Simulation summary

Task: estimate the r2SCAN+rVV10 shifted to the HSE06 gap result for BrCl2InZn [No. 11].
Answer: refractive index along the a axis at 589 nm 2.09, index of refraction along b at a wavelength of 589 nm 2.16 and refractive index at 589 nm normal to the ab plane 2.21